First-principles data

- SnBaO₂, sheet: PBEsol mean in-plane Young's modulus of the sheet 31.35 N/m
- MoSe₂, sheet: PBE mean in-plane Young's modulus of the sheet 104.3 N/m
- WTe₂, sheet: PET-MAD-S 1.6 (machine-learned potential) mean in-plane Young's modulus of the sheet 66.15 N/m
- SnPbBr₄, sheet: PBE mean in-plane Young's modulus of the sheet 14.63 N/m
- TiHfSeSTe₂, sheet: MACE-MPA-0 (machine-learned potential) mean in-plane Young's modulus of the sheet 49.27 N/m
- WSe₂, sheet: LAK mean in-plane Young's modulus of the sheet 119.9 N/m
- AlBAs₂, sheet: CHGNet 0.3.0 (machine-learned potential) (remark: doubtful: it relaxed to a cell whose proportions differ from the given one's by over 8%) mean in-plane Young's modulus of the sheet 29.25 N/m
- PbS, sheet: rev-vdW-DF2 mean in-plane Young's modulus of the sheet 50.32 N/m
- GaS, sheet: PBE mean in-plane Young's modulus of the sheet 76.44 N/m
- TiS2, sheet: PET-MAD-S 1.6 (machine-learned potential) mean in-plane Young's modulus of the sheet 70.63 N/m
- GaTe, sheet: PET-OMAD-S (machine-learned potential) mean in-plane Young's modulus of the sheet 54.51 N/m
- HfS₂, sheet: PET-OMat-S (machine-learned potential) mean in-plane Young's modulus of the sheet 72.33 N/m
- Hf₂N₂FBr, sheet: SevenNet-0 (machine-learned potential) mean in-plane Young's modulus of the sheet 84.28 N/m
- GaInSe₂, sheet: PBEsol mean in-plane Young's modulus of the sheet 58.50 N/m
- As, sheet: MACE-MPA-0 (machine-learned potential) mean in-plane Young's modulus of the sheet 40.27 N/m
- GeSb2Te4, sheet: PET-OMat-S (machine-learned potential) mean in-plane Young's modulus of the sheet 53.99 N/m
- SnGeTe₄, sheet: PET-MAD-S 1.6 (machine-learned potential) mean in-plane Young's modulus of the sheet 23.60 N/m
- GaInTe₂, sheet: r2SCAN mean in-plane Young's modulus of the sheet 52.47 N/m
- InGaS2, sheet: LDA mean in-plane Young's modulus of the sheet 70.96 N/m
- ZrSe₂, sheet: LDA mean in-plane Young's modulus of the sheet 66.17 N/m
- ReSSe, sheet: PET-OMAD-S (machine-learned potential) mean in-plane Young's modulus of the sheet 86.81 N/m
- CdF₂, sheet: PET-OMat-S (machine-learned potential) mean in-plane Young's modulus of the sheet 37.39 N/m
- MgO, sheet: PET-OMAD-S (machine-learned potential) mean in-plane Young's modulus of the sheet 177.9 N/m
- AsI3, sheet: PBE mean in-plane Young's modulus of the sheet 16.86 N/m